Computed values

Task: estimate the SevenNet-l3i5 (machine-learned potential) result for cubic TiO₂ (space group #225).
Answer: relative total energy (P6422 phase taken as zero) 252.2 meV atom⁻¹

Task: estimate the r²SCAN result for rutile-type SiO₂.
Answer: relative total energy (P6422 phase taken as zero) 132.4 meV atom⁻¹